DFT results

the reaction Si2H6* → 2 SiH3* on Ru/Si-terminated CsCl-type RuSi(110) precovered with 14.4 Si per nm², 0.97 nm² cell by r2SCAN+rVV10//rev-vdW-DF2 (remark: not checked against measurements; the surface itself rearranges) => energy of reaction with all species adsorbed separately -0.56 eV
N1 Ti1 (space group Fm-3m, No. 225), ordered substitutional alloy with W occupying 1/8 of the Ti sites, neutral Ti7WN8 cell of symmetry Fm-3m, in tension along [100], other stresses relaxed by r²SCAN => Ti-N bond length (most elongated bond of this type) under a tensile strain of 12.5% 2.420 angstrom, Ti-N bond length (most elongated bond of this type) under a tensile strain of 13.6% 2.455 angstrom, Ti-N bond length (most elongated bond of this type) under a tensile strain of 15% 2.491 angstrom, Ti-N bond length (most elongated bond of this type) under a tensile strain of 17.5% 2.565 angstrom
CH3OH* dissociation to CH3* + OH* on Ru(0001) with 0.6 p-cymene/nm² preadsorbed, 1.59 nm² cell, cymene: p-cymene by harmonic transition-state theory on RPBE//rev-vdW-DF2 => log10(kf/s⁻¹) at 200 °C -5.1, log10(kf/s⁻¹) at 300 °C -1.8, log10(kf/s⁻¹) at 400 °C 0.5, log₁₀(k_−1/s⁻¹), reverse step, per site with θ = 1 for each reacting adsorbate, T = 300 °C -6.8, decadic logarithm of the reactive sticking coefficient at 300 °C in the absence of blocking by the layer -18.5
amorphous In-Zn oxide (In:Zn = 2:1), O atom (neighbours Zn at 1.94 Å (which has 4 O), Zn at 1.95 Å (4 O), In at 2.08 Å (5 O)), defect-free, quenched sample 7, 1 eV broadening, energy scale calibrated to ZnO's measured peak by r2SCAN with half a core hole (remark: such values missed their lab check; a learned potential made the glass) => O K-edge XANES onset energy at σ = 0.25 Mb 531.15 eV, center of mass of the O K-edge XAS spectrum between 528 and 548 eV 538.56 eV, location of the 1st of 3 maxima in the O K-edge absorption cross-section 533.9 eV, position of the 2nd of 3 oxygen K-edge absorption peaks 538.2 eV, O K-edge absorption peak energy (3rd of 3 peaks) 547.0 eV